{"compound": "monoclinic La₄IrPd", "space_group": "No. 15", "method": "DFT-r2SCAN", "average La Bader charge [e]": 1.03, "average Ir Bader charge [e]": -2.25, "average Pd Bader charge [e]": -1.88}
{"compound": "Pb(OH)Cl", "space_group": "Pnma", "method": "DFT-r2SCAN", "average Pb Bader charge [e]": 1.41, "average O Bader charge [e]": -1.23, "average H Bader charge [e]": 0.57, "average Cl Bader charge [e]": -0.74}
{"compound": "rhombohedral TlNiAsO₄", "space_group": "No. 148", "method": "r²SCAN+U", "average Tl Bader charge [e]": 0.80, "average Ni Bader charge [e]": 1.39, "average As Bader charge [e]": 2.77, "average O Bader charge [e]": -1.24}
{"compound": "tetragonal UOAt", "space_group": "No. 129", "method": "r²SCAN+rVV10", "average U Bader charge [e]": 2.01, "average O Bader charge [e]": -1.37, "average At Bader charge [e]": -0.65}
{"compound": "monoclinic Zr₄PTe₄", "space_group": "No. 12", "method": "r²SCAN+rVV10", "average Zr Bader charge [e]": 1.59, "average P Bader charge [e]": -2.16, "average Te Bader charge [e]": -1.05}
{"compound": "Mg3RuRh2Ga3", "space_group": "P-62m", "method": "DFT-r2SCAN", "average Mg Bader charge [e]": 1.59, "average Ru Bader charge [e]": -1.20, "average Rh Bader charge [e]": -1.70, "average Ga Bader charge [e]": -0.06}
{"compound": "monoclinic MnScCl₆", "space_group": "No. 5", "method": "r²SCAN+U+rVV10", "average Mn Bader charge [e]": 1.61, "average Sc Bader charge [e]": 2.01, "average Cl Bader charge [e]": -0.60}
{"compound": "monoclinic K₂Na₂Sm₄Nb₂O₁₃", "space_group": "No. 15", "method": "DFT-r2SCAN", "average K Bader charge [e]": 0.85, "average Na Bader charge [e]": 0.87, "average Sm Bader charge [e]": 2.19, "average Nb Bader charge [e]": 2.70, "average O Bader charge [e]": -1.35}
{"compound": "triclinic C₁₂H₁₀Cl₂N₂", "space_group": "No. 2", "method": "r²SCAN+rVV10", "average C Bader charge [e]": 0.22, "average H Bader charge [e]": 0.04, "average N Bader charge [e]": -1.27, "average Cl Bader charge [e]": -0.23}
{"compound": "ZrTiCSe", "space_group": "P-3m1", "method": "DFT-r2SCAN", "average Zr Bader charge [e]": 1.77, "average Ti Bader charge [e]": 1.60, "average C Bader charge [e]": -2.13, "average Se Bader charge [e]": -1.24}
{"compound": "tetragonal HfTiPd", "space_group": "No. 107", "method": "DFT-r2SCAN", "average Hf Bader charge [e]": 0.52, "average Ti Bader charge [e]": 0.97, "average Pd Bader charge [e]": -1.49}
{"compound": "monoclinic Ca₂TiMoO₆", "space_group": "No. 14", "method": "r²SCAN+U", "average Ca Bader charge [e]": 1.60, "average Ti Bader charge [e]": 2.37, "average Mo Bader charge [e]": 2.35, "average O Bader charge [e]": -1.32}
{"compound": "tetragonal LaFeGe", "space_group": "No. 129", "method": "DFT-r2SCAN", "average La Bader charge [e]": 1.22, "average Fe Bader charge [e]": 0.04, "average Ge Bader charge [e]": -1.26}
{"compound": "Sc3SbPO", "space_group": "P21/m", "method": "DFT-r2SCAN", "average Sc Bader charge [e]": 1.71, "average Sb Bader charge [e]": -1.79, "average P Bader charge [e]": -1.95, "average O Bader charge [e]": -1.39}
{"compound": "cubic Y₆In₂N", "space_group": "No. 225", "method": "DFT-r2SCAN", "average Y Bader charge [e]": 1.26, "average In Bader charge [e]": -2.38, "average N Bader charge [e]": -2.14}
{"compound": "cubic BaSrZrNbO₆", "space_group": "No. 216", "method": "DFT-r2SCAN", "average Ba Bader charge [e]": 1.56, "average Sr Bader charge [e]": 1.64, "average Zr Bader charge [e]": 2.51, "average Nb Bader charge [e]": 2.61, "average O Bader charge [e]": -1.39}